## α-alumina, (V_O + F_O) complex, charge 0, spin 1/2, about C1 symmetry, nucleus: O with 4 Al at 1.85 to 1.97 Å, 3.37 Å from the atom with the most spin
r2SCAN on HSE06 geometries results
eQV_zz/h at the ¹⁷O nucleus: 2.13 MHz
site spin magnetisation (Voronoi-cell integration): 0.020 electrons